First-principles data

compound	symmetry	system	method	remark	surface energy γ [J m⁻²]
(101)-oriented MnPd₄Au₃ surface	I4/mmm	-	r2SCAN	-	1.26
Y6PoO12	R-3	(21-31) surface	r2SCAN+rVV10	-	1.35
Cu2MnAl Heusler alloy	Fm-3m	(111) surface	r2SCAN	-	1.83
CoRhAs	Pnma	(101) surface	r2SCAN	-	1.22
Mn3Fe3(PO4)4	P21	(12-1) surface	r2SCAN	perhaps lowered by a distortion	0.71
(112)-oriented NbPtSi surface	Pnma	-	r2SCAN	-	1.98
(102̄)-oriented LiSm₂OsO₆ surface	P2₁/c	-	r2SCAN	-	1.19
(013)-oriented ZrSnSe₄ surface	Imm2	-	r2SCAN	-	0.16
(111)-oriented SrP₈ surface	P1̄	-	r2SCAN	-	0.56
(100)-oriented Ta₂Ni₉Cu surface	C2/m	non-spin-polarized	r2SCAN	-	2.22
(211)-oriented Ta₂SbO₆F surface	Imma	-	r2SCAN	perhaps lowered by a distortion	0.45
(145̄0)-oriented LiMg₆ surface	R3̄	-	r2SCAN	-	0.67
CsHg3Bi	Cmcm	(110) surface	r2SCAN+rVV10	-	0.41
(303̄1)-oriented ZrTi₂ surface	P6/mmm	-	r2SCAN	-	1.98
(100)-oriented Fe₁₁Co₅ surface	P4/mmm	-	r2SCAN	-	2.84
(101̄)-oriented Mn₃Pd₇ surface	C2/m	-	r2SCAN	-	1.79
CuHg2AlS4	I-4	(101) surface	r2SCAN	perhaps lowered by a distortion	0.48
(100)-oriented defect chalcopyrite ZnGa₂Se₄ surface	-	-	r2SCAN	-	0.51
(201)-oriented Mn₅Ga₂Si surface	Cmcm	-	r2SCAN	-	1.63
(213̄0)-oriented rhabdophane-type NdPO₄ surface	-	-	r2SCAN	-	0.76
(100)-oriented Sc₂GeTe₄ surface	I4̄2d	-	r2SCAN+rVV10	perhaps lowered by a distortion	0.40
Cs2TlMoF6	Fm-3m	(331) surface	r2SCAN+U	-	0.30
(0001)-oriented HfBe₂ surface	P6/mmm	-	r2SCAN	-	2.49
tarapacaite (K₂CrO₄)	-	(001) slab, non-spin-polarized	r2SCAN	-	0.26
(132)-oriented Na₆HgBi₅ surface	Cmmm	-	r2SCAN	-	0.29
(131)-oriented Zr₆C₅ surface	C2/m	-	r2SCAN	-	1.82
Zr3N2	R-3c	(10-10) surface	r2SCAN	-	2.29
(111̄)-oriented La₂NiRhO₆ surface	P2₁/c	-	r2SCAN	-	1.50
(211)-oriented B2 PdIn surface	-	-	r2SCAN	-	0.99
(112)-oriented VMn₂B₄ surface	Immm	-	r2SCAN	-	2.55
(101̄4)-oriented LiIrF₆ surface	R3̄	-	r2SCAN	-	0.21
(010)-oriented Ba₂La₂O₅ surface	Cmce	-	r2SCAN	-	0.74